Relaxed structures from a DFT study of the reaction WF6 → WF5* + F* (dissociative adsorption) on W(110), with half a layer of O in threefold hollows (2×1)

They can include metastable forms and reference structures, such as a clean host or a free molecule. Learned potentials proposed many of the starting structures, and made any amorphous part.

A slab (F6O8W65), relaxed in r2SCAN+rVV10 with the first 32 atoms held:
79
Lattice="10.9511 0 0 -3.6504 10.3248 0 0 0 25" pbc="T T F"
W 0.913 1.291 6
W 3.65 1.291 6
W 6.388 1.291 6
W 9.126 1.291 6
W 0 3.872 6
W 2.738 3.872 6
W 5.475 3.872 6
W 8.213 3.872 6
W -0.913 6.453 6
W 1.825 6.453 6
W 4.563 6.453 6
W 7.301 6.453 6
W -1.825 9.034 6
W 0.913 9.034 6
W 3.65 9.034 6
W 6.388 9.034 6
W 0 0 8.235
W 2.738 0 8.235
W 5.476 0 8.235
W 8.213 0 8.235
W -0.913 2.581 8.235
W 1.825 2.581 8.235
W 4.563 2.581 8.235
W 7.301 2.581 8.235
W -1.825 5.162 8.235
W 0.913 5.162 8.235
W 3.65 5.162 8.235
W 6.388 5.162 8.235
W -2.738 7.744 8.235
W 0 7.744 8.235
W 2.738 7.744 8.235
W 5.475 7.744 8.235
W 0.896 1.305 10.513
W 3.631 1.302 10.455
W 6.382 1.299 10.493
W 9.119 1.301 10.475
W -0.009 3.885 10.504
W 2.721 3.89 10.453
W 5.469 3.881 10.496
W 8.203 3.879 10.463
W -0.922 6.465 10.498
W 1.808 6.473 10.456
W 4.555 6.462 10.497
W 7.283 6.461 10.457
W -1.843 9.05 10.504
W 0.892 9.046 10.458
W 3.643 9.042 10.496
W 6.374 9.046 10.467
W 10.835 0.042 12.728
W 5.361 0.078 12.656
W 1.847 2.562 12.699
W 7.299 2.552 12.704
W 9.926 2.647 12.715
W 4.46 2.664 12.652
W 0.931 5.144 12.706
W 6.409 5.132 12.716
W 3.555 5.247 12.654
W 9.031 5.24 12.658
W 0.01 7.72 12.717
W 5.487 7.707 12.708
W 2.632 7.824 12.662
W 8.113 7.812 12.661
W -0.9 10.298 12.708
W 4.55 10.287 12.693
O 1.39 0.945 13.847
O 6.807 0.904 13.838
O 0.478 3.525 13.848
O 5.891 3.482 13.849
O 4.079 8.643 13.848
O -0.495 6.067 13.851
O 4.984 6.061 13.851
O -1.416 8.649 13.857
F 6.658 10.177 15.034
F 9.449 2.277 15.073
F 8.142 0.391 16.321
W 9.852 1.037 16.497
F 0.614 1.685 16.478
F 6.632 10.076 17.746
F 9.333 2.237 17.794

A slab (F6O8W65, net moment 0.8 μB), relaxed in r2SCAN+rVV10 with the first 32 atoms held:
79
Lattice="10.9511 0 0 -3.6504 10.3248 0 0 0 25" pbc="T T F"
W 0.913 1.291 6
W 3.65 1.291 6
W 6.388 1.291 6
W 9.126 1.291 6
W 0 3.872 6
W 2.738 3.872 6
W 5.475 3.872 6
W 8.213 3.872 6
W -0.913 6.453 6
W 1.825 6.453 6
W 4.563 6.453 6
W 7.301 6.453 6
W -1.825 9.034 6
W 0.913 9.034 6
W 3.65 9.034 6
W 6.388 9.034 6
W 0 0 8.235
W 2.738 0 8.235
W 5.476 0 8.235
W 8.213 0 8.235
W -0.913 2.581 8.235
W 1.825 2.581 8.235
W 4.563 2.581 8.235
W 7.301 2.581 8.235
W -1.825 5.162 8.235
W 0.913 5.162 8.235
W 3.65 5.162 8.235
W 6.388 5.162 8.235
W -2.738 7.744 8.235
W 0 7.744 8.235
W 2.738 7.744 8.235
W 5.475 7.744 8.235
W 2.723 3.892 10.45
W 0.894 1.309 10.516
W 3.631 1.302 10.452
W 6.385 1.298 10.492
W 9.125 1.299 10.483
W -0.006 3.887 10.501
W 5.471 3.88 10.495
W 8.207 3.875 10.465
W -0.923 6.465 10.497
W 1.808 6.475 10.452
W 4.555 6.462 10.496
W 7.283 6.459 10.455
W 0.891 9.045 10.455
W 3.644 9.042 10.495
W 6.374 9.046 10.471
W -1.848 9.053 10.506
W 4.459 2.664 12.648
W 5.356 0.073 12.652
W 7.298 2.548 12.702
W 1.849 2.564 12.694
W 9.925 2.636 12.741
W 0.931 5.144 12.7
W 6.411 5.13 12.715
W 3.557 5.245 12.65
W 9.034 5.236 12.655
W 0.007 7.719 12.715
W 5.484 7.702 12.708
W 2.629 7.82 12.658
W 8.111 7.806 12.659
W -0.901 10.297 12.704
W 4.546 10.279 12.694
W 10.834 0.025 12.762
O 6.796 0.899 13.829
O 1.413 0.957 13.847
O 0.499 3.54 13.848
O 5.892 3.478 13.845
O -0.497 6.066 13.847
O 4.982 6.056 13.848
O 4.071 8.636 13.845
O -1.42 8.647 13.854
F 9.425 2.348 14.925
F 6.694 10.188 14.937
F 8.172 0.429 16.194
F 0.604 1.79 16.34
W 9.862 1.105 16.433
F 9.301 2.314 17.72
F 6.665 10.187 17.729

A slab (F6O8W65), relaxed in r2SCAN+rVV10 with the first 32 atoms held:
79
Lattice="10.9511 0 0 -3.6504 10.3248 0 0 0 25" pbc="T T F"
W 0.913 1.291 6
W 3.65 1.291 6
W 6.388 1.291 6
W 9.126 1.291 6
W 0 3.872 6
W 2.738 3.872 6
W 5.475 3.872 6
W 8.213 3.872 6
W -0.913 6.453 6
W 1.825 6.453 6
W 4.563 6.453 6
W 7.301 6.453 6
W -1.825 9.034 6
W 0.913 9.034 6
W 3.65 9.034 6
W 6.388 9.034 6
W 0 0 8.235
W 2.738 0 8.235
W 5.476 0 8.235
W 8.213 0 8.235
W -0.913 2.581 8.235
W 1.825 2.581 8.235
W 4.563 2.581 8.235
W 7.301 2.581 8.235
W -1.825 5.162 8.235
W 0.913 5.162 8.235
W 3.65 5.162 8.235
W 6.388 5.162 8.235
W -2.738 7.744 8.235
W 0 7.744 8.235
W 2.738 7.744 8.235
W 5.475 7.744 8.235
W 0.895 1.307 10.505
W 3.63 1.302 10.458
W 6.38 1.298 10.496
W 9.112 1.302 10.467
W -0.017 3.886 10.513
W 2.718 3.883 10.455
W 5.469 3.881 10.493
W 8.207 3.883 10.475
W -0.921 6.466 10.504
W 1.808 6.471 10.453
W 4.556 6.462 10.495
W 7.291 6.46 10.464
W -1.835 9.046 10.498
W 3.642 9.044 10.497
W 6.37 9.042 10.456
W 0.895 9.054 10.456
W 5.37 0.08 12.661
W 10.85 0.069 12.661
W 7.288 2.542 12.693
W 1.838 2.554 12.708
W 9.923 2.623 12.728
W 4.448 2.659 12.657
W 0.935 5.143 12.699
W 6.386 5.132 12.703
W 3.547 5.246 12.652
W 9.013 5.227 12.718
W 0.018 7.725 12.706
W 5.496 7.714 12.715
W 2.643 7.828 12.654
W 8.119 7.822 12.658
W -0.903 10.301 12.717
W 4.574 10.288 12.709
O 6.816 0.9 13.848
O 0.479 3.526 13.847
O 5.894 3.484 13.838
O -0.433 6.108 13.849
O 4.979 6.063 13.848
O 1.321 0.905 13.857
O -1.408 8.648 13.851
O 4.07 8.642 13.851
F 9.4 2.44 15.043
F 8.534 4.861 15.05
F 7.232 2.989 16.328
W 8.942 3.639 16.493
F -0.301 4.301 16.463
F 9.381 2.372 17.757
F 8.417 4.854 17.775

A slab (F6O8W65, net moment 0.8 μB), relaxed in r2SCAN+rVV10 with the first 32 atoms held:
79
Lattice="10.9511 0 0 -3.6504 10.3248 0 0 0 25" pbc="T T F"
W 0.913 1.291 6
W 3.65 1.291 6
W 6.388 1.291 6
W 9.126 1.291 6
W 0 3.872 6
W 2.738 3.872 6
W 5.475 3.872 6
W 8.213 3.872 6
W -0.913 6.453 6
W 1.825 6.453 6
W 4.563 6.453 6
W 7.301 6.453 6
W -1.825 9.034 6
W 0.913 9.034 6
W 3.65 9.034 6
W 6.388 9.034 6
W 0 0 8.235
W 2.738 0 8.235
W 5.476 0 8.235
W 8.213 0 8.235
W -0.913 2.581 8.235
W 1.825 2.581 8.235
W 4.563 2.581 8.235
W 7.301 2.581 8.235
W -1.825 5.162 8.235
W 0.913 5.162 8.235
W 3.65 5.162 8.235
W 6.388 5.162 8.235
W -2.738 7.744 8.235
W 0 7.744 8.235
W 2.738 7.744 8.235
W 5.475 7.744 8.235
W 1.81 6.473 10.45
W 0.89 1.31 10.506
W 3.629 1.302 10.455
W 6.382 1.298 10.495
W 9.112 1.303 10.471
W -0.019 3.89 10.516
W 2.719 3.883 10.452
W 5.472 3.879 10.492
W 8.212 3.881 10.482
W -0.918 6.468 10.501
W 4.559 6.461 10.495
W 7.295 6.456 10.465
W -1.836 9.046 10.497
W 3.643 9.043 10.496
W 6.37 9.041 10.455
W 0.895 9.056 10.452
W 3.546 5.245 12.647
W 5.366 0.077 12.657
W 10.849 0.062 12.659
W 7.284 2.535 12.694
W 1.837 2.554 12.704
W 4.444 2.655 12.653
W 0.936 5.145 12.693
W 6.385 5.129 12.702
W 9.012 5.217 12.741
W 0.019 7.726 12.701
W 5.498 7.711 12.715
W 2.644 7.826 12.651
W 8.121 7.818 12.655
W -0.906 10.3 12.715
W 4.571 10.283 12.708
W 9.922 2.607 12.761
O 6.808 0.893 13.844
O 0.5 3.538 13.846
O 5.884 3.481 13.829
O -0.414 6.121 13.848
O 4.979 6.059 13.844
O -1.409 8.647 13.847
O 4.07 8.637 13.849
O 1.317 0.904 13.854
F 9.433 2.442 14.938
F 8.514 4.928 14.926
F 7.261 3.013 16.194
F -0.306 4.369 16.34
W 8.952 3.686 16.433
F 9.394 2.436 17.726
F 8.403 4.897 17.722

A slab (F6O8W65), relaxed in r2SCAN+rVV10 with the first 32 atoms held:
79
Lattice="10.9511 0 0 -3.6504 10.3248 0 0 0 25" pbc="T T F"
W 0.913 1.291 6
W 3.65 1.291 6
W 6.388 1.291 6
W 9.126 1.291 6
W 0 3.872 6
W 2.738 3.872 6
W 5.476 3.872 6
W 8.213 3.872 6
W -0.913 6.453 6
W 1.825 6.453 6
W 4.563 6.453 6
W 7.301 6.453 6
W -1.825 9.034 6
W 0.913 9.034 6
W 3.65 9.034 6
W 6.388 9.034 6
W 0 0 8.235
W 2.738 0 8.235
W 5.476 0 8.235
W 8.213 0 8.235
W -0.913 2.581 8.235
W 1.825 2.581 8.235
W 4.563 2.581 8.235
W 7.301 2.581 8.235
W -1.825 5.162 8.235
W 0.913 5.162 8.235
W 3.65 5.162 8.235
W 6.388 5.162 8.235
W -2.738 7.744 8.235
W 0 7.744 8.235
W 2.738 7.744 8.235
W 5.476 7.744 8.235
W 0.895 1.306 10.504
W 3.63 1.302 10.457
W 6.381 1.299 10.495
W 9.111 1.303 10.467
W -0.017 3.886 10.513
W 2.718 3.882 10.454
W 5.47 3.88 10.494
W 8.207 3.884 10.476
W -0.921 6.466 10.503
W 1.809 6.47 10.452
W 4.557 6.462 10.495
W 7.291 6.459 10.464
W -1.835 9.046 10.498
W 3.642 9.044 10.496
W 6.37 9.043 10.456
W 0.895 9.055 10.454
W 5.369 0.079 12.657
W 10.85 0.07 12.662
W 7.288 2.542 12.695
W 1.838 2.553 12.707
W 9.923 2.622 12.726
W 4.449 2.659 12.657
W 0.934 5.142 12.698
W 6.384 5.131 12.703
W 3.547 5.245 12.651
W 9.012 5.227 12.719
W 0.018 7.724 12.703
W 5.495 7.714 12.715
W 2.644 7.828 12.653
W 8.118 7.822 12.656
W -0.902 10.301 12.717
W 4.574 10.288 12.71
O 6.814 0.898 13.848
O 0.476 3.524 13.845
O 5.894 3.483 13.841
O -0.429 6.111 13.847
O 4.978 6.063 13.849
O -1.408 8.648 13.85
O 1.323 0.905 13.857
O 4.069 8.642 13.851
F 8.547 4.881 15.039
F 9.386 2.458 15.065
F 7.25 3.07 16.394
F -0.263 4.332 16.425
W 8.976 3.687 16.5
F 9.425 2.436 17.775
F 8.497 4.937 17.767

A slab (F6O8W65, net moment 0.8 μB), relaxed in r2SCAN+rVV10 with the first 32 atoms held:
79
Lattice="10.9511 0 0 -3.6504 10.3248 0 0 0 25" pbc="T T F"
W 0.913 1.291 6
W 3.65 1.291 6
W 6.388 1.291 6
W 9.126 1.291 6
W 0 3.872 6
W 2.738 3.872 6
W 5.476 3.872 6
W 8.213 3.872 6
W -0.913 6.453 6
W 1.825 6.453 6
W 4.563 6.453 6
W 7.301 6.453 6
W -1.825 9.034 6
W 0.913 9.034 6
W 3.65 9.034 6
W 6.388 9.034 6
W 0 0 8.235
W 2.738 0 8.235
W 5.476 0 8.235
W 8.213 0 8.235
W -0.913 2.581 8.235
W 1.825 2.581 8.235
W 4.563 2.581 8.235
W 7.301 2.581 8.235
W -1.825 5.162 8.235
W 0.913 5.162 8.235
W 3.65 5.162 8.235
W 6.388 5.162 8.235
W -2.738 7.744 8.235
W 0 7.744 8.235
W 2.738 7.744 8.235
W 5.476 7.744 8.235
W 1.81 6.473 10.449
W 0.89 1.31 10.506
W 3.628 1.301 10.455
W 6.382 1.298 10.495
W 9.112 1.302 10.471
W -0.019 3.89 10.515
W 2.719 3.883 10.452
W 5.472 3.879 10.491
W 8.212 3.881 10.482
W -0.918 6.468 10.501
W 4.559 6.461 10.495
W 7.295 6.456 10.465
W -1.836 9.046 10.496
W 3.643 9.043 10.496
W 6.37 9.041 10.455
W 0.895 9.056 10.452
W 3.546 5.245 12.646
W 5.366 0.077 12.657
W 10.848 0.061 12.659
W 7.283 2.535 12.694
W 1.837 2.554 12.704
W 4.444 2.654 12.652
W 0.936 5.145 12.693
W 6.385 5.128 12.702
W 9.012 5.216 12.741
W 0.019 7.726 12.7
W 5.498 7.711 12.715
W 2.644 7.826 12.65
W 8.121 7.818 12.655
W -0.906 10.3 12.715
W 4.571 10.282 12.708
W 9.921 2.606 12.761
O 6.808 0.892 13.844
O 0.5 3.539 13.846
O 5.884 3.481 13.828
O -0.414 6.122 13.848
O 4.979 6.059 13.844
O -1.409 8.647 13.847
O 4.07 8.637 13.848
O 1.317 0.904 13.854
F 9.436 2.439 14.936
F 8.518 4.924 14.924
F 7.263 3.007 16.192
F -0.305 4.367 16.341
W 8.953 3.682 16.433
F 9.398 2.435 17.727
F 8.397 4.89 17.721
